First-principles data

PBEsol run on Hf2ZrTiO8 [No. 10], +1.5% uniaxial deformation along [001] finished: hole effective mass m_h* harmonically averaged over directions = 2.080 m_e, strain energy per atom = 1.077 meV/atom, uniaxial stress (+ tensile, − compressive) = 2.053 GPa
LAK run on VWSi4 [C2/m], +3% uniaxial strain along [010] finished: volume per atom = 13.3 Å³ per atom
r²SCAN run on Pb2ZrTiO6 (PZT 50/50) [No. 123], initial space group Cmmm finished: total-energy difference E − E_P4/mmm = 0.00 meV/atom
GFN1-xTB (tight binding) run on SnSi3C4 [No. 215], -0.5% isotropic strain within the (111) plane (remark: doubtful) finished: hole effective mass m_h* harmonically averaged over directions = 1.059 m_e
PBEsol run on In2O3 [C2/m], +2% biaxial strain in the (100) plane finished: strain energy per atom = 7.283 meV/atom, half-trace of the in-plane stress tensor (compression negative) = 4.473 GPa
PBEsol run on low-temperature lithium arsenate, -1.2% uniaxial deformation along [001] finished: electron band mass = 0.60 m_e
revPBE run on Si2CGe [No. 160] finished: formation energy from the elements = 0.38 eV/atom
PBEsol run on Sc3YIn2Ga3N9 [No. 157] finished: hole effective mass m_h* harmonically averaged over directions = 0.847 m_e
PBE run on TaSiC2 [No. 186], +2.25% isotropic strain within the (0001) plane finished: N(E) within ~0.2 eV of E_F = 0.351 states/eV per atom, strain energy per atom = 16.07 meV/atom, half-trace of the in-plane stress tensor (compression negative) = 8.881 GPa
PET-OMAD-S (machine-learned potential) run on NaNb4O5F [No. 123], -1% isotropic strain within the (001) plane finished: strain energy per atom = 3.568 meV/atom, half-trace of the in-plane stress tensor (compression negative) = -4.603 GPa
PBEsol run on LaReZn2 [No. 123] finished: formation energy from the elements = 0.22 eV/atom
GFN1-xTB (tight binding) run on MoRu11 [R32], -1% uniaxial strain along [1-100] finished: strain energy per atom = 1.397 meV/atom, uniaxial stress (+ tensile, − compressive) = -3.350 GPa
PBE+U run on RbNaCrO3 [No. 63] finished: magnetization M = 0.33 Bohr magnetons per atom
PET-OMat-S (machine-learned potential) run on Co3TeO6 (tricobalt tellurate) [No. 146] (remark: not the ground state) finished: G_VRH = 55.53 GPa, E_VRH = 147.8 GPa, elastic tensor component C11 = 247.8 GPa, elastic tensor component C12 = 126.2 GPa, elastic tensor component C13 = 91.99 GPa, elastic tensor component C33 = 210.2 GPa
PBE run on Mg2TiSnO6 [No. 146] finished: calculated direct band gap = 3.266 eV
SevenNet-l3i5 (machine-learned potential) run on CrHfF6 [Fm-3m] finished: elastic tensor component C11 = -95.97 GPa, elastic tensor component C12 = 143.8 GPa, elastic tensor component C44 = 7.56 GPa